## ordered Sn₀.₈Ge₀.₂Se (I4, tetragonal), Ge-site Sb (Sb_Ge), 1 in 4
PET-OMat-S (machine-learned potential) results
substitution energy: 0.31 eV

## InAlS₃ (Cmc2₁, orthorhombic), two-dimensional structure, 1 layer
HSE06+D3 results
calculated band gap: 3.36 eV

## Cs2NaUCl6 (Fm-3m)
r²SCAN results
largest spin moment on one atom: 2.695 μB

## TiMo₂Se₂Te₄ (P3m1, trigonal), neutral missing Mo atom (v_Mo) (site 2 of 2), 36-atom cell, from the pure elements
r²SCAN+rVV10 results
formation energy: 3.30 eV